At the HISS level, Co on Ti's site in tetragonal SrTiO3 (space group I4/mcm) (net spin 4 μB at charge -1 and 3 μB at charge -2) (remark: depends on the cell's size; may include a distortion of the host itself; such values missed their lab check) shows a ΔE_rel at q = -1, initial geometry q = -2 of 1.03 eV, a S (q = -1, from the q = -2 geometry) of 23, an effective vibrational quantum ħΩ at charge -1 along the generalized coordinate Q between charge states -1 and -2 of 37 meV, a ΔE_rel at q = -2, initial geometry q = -1 of 1.10 eV, a S (q = -2, from the q = -1 geometry) of 23 and an effective vibrational quantum ħΩ at charge -2 along the generalized coordinate Q between charge states -1 and -2 of 40 meV. According to PBEsol, polar orthorhombic (Pca21) Hf0.5Zr0.5O2 with Si on 3.12% of the cation sites and Ce on 3.12% of the cation sites (stress-free, one quasi-random Hf15Zr15SiCeO64 cell, uniform polarization reversal with the polar and spacer layers swapping roles) (remark: the same calculation in r2SCAN+rVV10 missed its lab check; another path to the same state is lower; real films switch at far lower fields) has an E_c (intrinsic, max. path slope, forward) of 12.5 MV/cm and an intrinsic coercive field from the maximum slope of the switching path, backward of 13.8 MV/cm. At the LDA level, wurtzite Zn₀.₆₇Mg₀.₃₃O alloyed with Sr at 16.7% of the cation sites (zero stress, single Zn₂₄Mg₁₆Sr₈O₄₈ SQS, homogeneous polarization switching via the nonpolar h-BN-like phase) (remark: the same calculation in r2SCAN+rVV10 missed its lab check; real films switch at far lower fields) shows an E_c (intrinsic, max. path slope, forward) of 11.5 MV/cm and an intrinsic coercive field from the maximum slope of the switching path, backward of 12.8 MV/cm. According to r2SCAN+rVV10, the etch step (*O)3SiF + HBr(g) → (*O)2SiBrF + *OH (HBr breaking the Si-O back bond) on a-SiO₂ (4.1 OH/nm²) (at the silicon atom that originally has one 1.58 Å Si-F bond and 1.60, 1.61 and 1.63 Å Si-O bonds, losing the 1.63 Å bond, 1.45 nm² per cell) (remark: one patch of a glass that a learned potential made; one site of one small amorphous model; the reference surface relaxed to a lower form; the surface is metastable, as it has a lower form) has a length of the new silicon–bromine bond in the reaction product of 2.19 Å and a length of the new oxygen–hydrogen bond in the reaction product of 0.97 Å. According to rev-vdW-DF2, SiH3SiH2SiH2 adsorbed on Si-terminated CoSi2(111) precovered with 3.4 (EtCp) per nm² (1.49 nm² cell) (remark: this method missed its lab check on clean surfaces; the layer has a lower arrangement that the search missed) has a ΔE_form (ref. SiH₄(g) and H₂(g)) of 0.22 eV. At the r²SCAN level, an O atom (bonded to 4 In; 3.88 Å from the defect) at an O vacancy (charge +2; the missing O was bonded to 1 In, 1 Ga and 1 Zn; nearest metals In at 2.1 Å, Ga at 2.1 Å, Zn at 2.4 Å, In at 3.2 Å and Ga at 3.3 Å) in amorphous mixed oxide of indium, gallium and zinc in the atomic proportions 3:1:1 (remark: not checked against measurements; a learned potential made the glass; without the cell's charged background, about 0.2 eV higher per unit of positive charge; with the core hole its sign may differ) shows an O 1s BE shift (initial state only) vs. mean O BE of the defect-free film of 0.34 eV and an initial-state ΔBE(O 1s) vs. the same atom without the defect of 0.12 eV. According to dielectric-dependent r2SCAN hybrid on r2SCAN geometries, Ni_i at the Ga core of the Lomer edge dislocation in GaP (space group F4̄3m, cubic) (Burgers vector 1/2⟨110⟩, line along ⟨110⟩, glide plane (001), core structure: 5/7 ring, one defect per 15.4 Å of line) (remark: the same calculation in r2SCAN missed its lab check in Si; includes the potential of a charged line, which depends on the cell; the crystal between the cell's cores is strongly sheared) has a defect–dislocation binding energy at midgap E_F, q = +1 at the core and q = 0 in the bulk, positive for attraction of 0.50 eV. At the r2SCAN+rVV10 level, a freestanding (111)-oriented monoclinic Hf₀.₅Zr₀.₅O₂ (P21/c) thin film with a thickness of 6 cation layers (Hf and Zr in alternate planes, bare, doped with 1 La for Hf and 1 interstitial H per 49 Å² cell, dopants in the outermost cation layer) (remark: not checked against measurements) shows a mean La ECoN of 5.8, an average La bond length of 2.431 Å, an average Bader charge of La of 2.18 e, a shortest interatomic distance between La and H of 3.14 Å and an avg. bond-vector change (far from dopants) of 0.01 Å.